Computed values

ScAgSn (P6_3mc, No. 186), point defect In_Sn, 1 in 12 by BEEF-vdW -> near-Fermi-level density of states (DOS, window half-width ≈ 0.4 eV) 0.303 states/eV per atom
Ta3Nb2TiC6 (P1), neutral C vacancy (site 1 of 6), 24-atom cell by HISS -> near-Fermi-level density of states (DOS, window half-width ≈ 0.4 eV) 0.250 states/eV per atom
Li11MgNi4Ag2 (Cm, No. 8) by hybrid DFT (HSE06) -> near-Fermi-level density of states (DOS, window half-width ≈ 0.4 eV) 0.263 states/eV per atom
Hf3SSe3Te2 (P3m1, No. 156) by r²SCAN+rVV10 -> near-Fermi-level density of states (DOS, window half-width ≈ 0.4 eV) 0.171 states/eV per atom
ZrCu4Al8 (C2/m, No. 12) by hybrid DFT (HSE06) -> near-Fermi-level density of states (DOS, window half-width ≈ 0.4 eV) 0.275 states/eV per atom
Ag2ZnAsS4 (I-4, No. 82) by DFT (LDA) (remark: doubtful: the cell's symmetry or starting geometry may have kept it from a lower structure) -> near-Fermi-level density of states (DOS, window half-width ≈ 0.4 eV) 0.304 states/eV per atom
MgPt2Si2 (C2/m, No. 12), point defect C_i^{0}, 30-atom cell by DFT (PBEsol) -> near-Fermi-level density of states (DOS, window half-width ≈ 0.4 eV) 0.264 states/eV per atom
Ca2Au3Ga4Al (P-4m2), neutral O interstitial, 30-atom cell by DFT (PBEsol) -> near-Fermi-level density of states (DOS, window half-width ≈ 0.4 eV) 0.395 states/eV per atom
TaPd (P4/nmm, No. 129), point defect Li_Pd, 1 in 16 by optPBE-vdW -> near-Fermi-level density of states (DOS, window half-width ≈ 0.4 eV) 0.730 states/eV per atom
Sr2LaCu9 (C2/m), neutral La-on-Sr antisite, 36-atom cell by optPBE-vdW -> near-Fermi-level density of states (DOS, window half-width ≈ 0.4 eV) 0.544 states/eV per atom
Cu4In5Sn3 (I-42m, No. 121) by DFT (r2SCAN) -> near-Fermi-level density of states (DOS, window half-width ≈ 0.4 eV) 0.324 states/eV per atom
D022 niobium trialuminide (I4/mmm, No. 139), point defect Be_Al (site 1 of 2), 3.7% Be by DFT (r2SCAN) -> near-Fermi-level density of states (DOS, window half-width ≈ 0.4 eV) 0.198 states/eV per atom
TaMoN (P4/nmm, No. 129), point defect Pb_Ta, 1 in 8 by DFT (r2SCAN) -> near-Fermi-level density of states (DOS, window half-width ≈ 0.4 eV) 0.308 states/eV per atom
TiTaWAl (F-43m, No. 216), point defect Nb_Ti, 1 in 8 by BEEF-vdW (remark: doubtful) -> near-Fermi-level density of states (DOS, window half-width ≈ 0.4 eV) 0.793 states/eV per atom
Sr3Zn3Al (P-1, No. 2), point defect Vac_Zn^{0} (next to 2 Zn), 28-atom cell by hybrid DFT (HSE06) -> near-Fermi-level density of states (DOS, window half-width ≈ 0.4 eV) 0.577 states/eV per atom
Au2Cu13 (P-1, No. 2), point defect Cd_Au, 1 in 4 by DFT (r2SCAN) -> near-Fermi-level density of states (DOS, window half-width ≈ 0.4 eV) 0.286 states/eV per atom
CaRh2GaSi (I4mm, No. 107) by DFT (PBEsol) -> near-Fermi-level density of states (DOS, window half-width ≈ 0.4 eV) 0.399 states/eV per atom
HfFeGe (P4/nmm, No. 129), point defect Hf_i^{0}, 24-atom cell by LAK (remark: doubtful: the average over energy may be far from the value at the Fermi level itself, and can even change the other way) -> near-Fermi-level density of states (DOS, window half-width ≈ 0.4 eV) 0.443 states/eV per atom
TaSiC2 (P1) by optPBE-vdW -> near-Fermi-level density of states (DOS, window half-width ≈ 0.4 eV) 0.324 states/eV per atom
MoIr2Co (Cmcm, No. 63), point defect Vac_Co^{0}, 32-atom cell by r²SCAN+rVV10 (remark: doubtful: a missing or small moment may come from starting with too little spin, or none) -> near-Fermi-level density of states (DOS, window half-width ≈ 0.4 eV) 0.778 states/eV per atom
LaYZnAl (F-43m, No. 216), point defect Hf_La, 1 in 8 by AM05 -> near-Fermi-level density of states (DOS, window half-width ≈ 0.4 eV) 0.758 states/eV per atom
ZrCoSi (Pnma, No. 62), point defect Ga_Si, 1 in 8 by DFT (r2SCAN) -> near-Fermi-level density of states (DOS, window half-width ≈ 0.4 eV) 0.651 states/eV per atom
Sr2Zn3Al4Si (P-4m2, No. 115) by hybrid DFT (HSE06) -> near-Fermi-level density of states (DOS, window half-width ≈ 0.4 eV) 0.275 states/eV per atom
Ir2CoNiAl4 (P4/mmm, No. 123) by DFT (PBEsol) -> near-Fermi-level density of states (DOS, window half-width ≈ 0.4 eV) 0.413 states/eV per atom, degree of spin polarisation around EF 4.26 %, largest atomic spin magnetic moment 0.260 Bohr magnetons
FeIn2O4 (I41/amd) by DFT (r2SCAN) -> near-Fermi-level density of states (DOS, window half-width ≈ 0.4 eV) 0.417 states/eV per atom, degree of spin polarisation around EF -93.48 %, largest atomic spin magnetic moment 3.689 Bohr magnetons
Ni2SnSb (P-6m2, No. 187), point defect Vac_Sn^{0}, 32-atom cell by r²SCAN+rVV10 -> near-Fermi-level density of states (DOS, window half-width ≈ 0.4 eV) 0.498 states/eV per atom
L21 TiCu2Al, point defect Cr_Cu, 1 in 16 by DFT (r2SCAN) -> near-Fermi-level density of states (DOS, window half-width ≈ 0.4 eV) 0.409 states/eV per atom
YNi4Ga6 (P-6m2), neutral Ni-on-Ga antisite (12-fold site), 33-atom cell by DFT (PBEsol) -> near-Fermi-level density of states (DOS, window half-width ≈ 0.4 eV) 0.448 states/eV per atom
BaPt2Ga2 (I4/mmm, No. 139), point defect K_Ba, 1 in 5 by hybrid DFT (HSE06) -> near-Fermi-level density of states (DOS, window half-width ≈ 0.4 eV) 0.430 states/eV per atom
MnIr3 (Pm-3m, No. 221) by DFT (LDA) -> near-Fermi-level density of states (DOS, window half-width ≈ 0.4 eV) 0.994 states/eV per atom, degree of spin polarisation around EF 22.10 %, largest atomic spin magnetic moment 2.010 Bohr magnetons, magnetocrystalline anisotropy energy (positive for an easy axis) 0.000 meV/atom, K_MCA (> 0 for an easy axis) 0.000 MJ/m³, element-resolved orbital moment for the most magnetic element 0.119 Bohr magnetons
CoPd3Ni4 (C2/m, No. 12) by DFT (r2SCAN) -> near-Fermi-level density of states (DOS, window half-width ≈ 0.4 eV) 1.029 states/eV per atom, degree of spin polarisation around EF -71.77 %, largest atomic spin magnetic moment 2.192 Bohr magnetons
MgAuIn (P-62m, No. 189), point defect Mg_Au^{0} (next to 3 In and 6 Mg), 27-atom cell by DFT (PBEsol) -> near-Fermi-level density of states (DOS, window half-width ≈ 0.4 eV) 0.315 states/eV per atom